DFT results

With harmonic transition-state theory on RPBE//rev-vdW-DF2, we obtain for the dissociation of adsorbed HCOOH into adsorbed CHOH and O on Ir(211) with 1.6 preadsorbed Cp ligands per nm² (cell cross-section 1.82 nm^2) (remark: any barrier to entering the layer is left out) a decadic logarithm of the reactive sticking coefficient at 300 °C in the absence of blocking by the layer of -7.3. Calculations on the reaction Ru(acac)2(CO)2* → Ru(acac)2(CO)* + CO* on Ru(10-15) precovered with 5.9 CO per nm² (1.69 nm² cell, acac: acetylacetonate) with harmonic transition-state theory on r²SCAN+rVV10//rev-vdW-DF2 (remark: the same calculation in rev-vdW-DF2 missed its lab check on clean surfaces' barriers; any barrier to entering the layer is left out; may be too fast, as any rise to the separated fragments isn't counted) yield a decadic logarithm of the reactive sticking coefficient at 300 °C in the absence of blocking by the layer of 0.0. With harmonic transition-state theory on rev-vdW-DF2, we obtain for the decomposition of surface-bound MoO₂I₂ to surface-bound MoOI₂ and O on Mo(321) with 5.4 coadsorbed I atoms per nm² (cell cross-section 1.11 nm^2) (remark: this method missed its lab check on clean surfaces' barriers; the barrier may be far too high, as the path may not begin at the reactant's lowest pose; may be too fast, as any rise to the separated fragments isn't counted) a decadic logarithm of the reactive sticking coefficient at 300 °C in the absence of blocking by the layer of 0.0.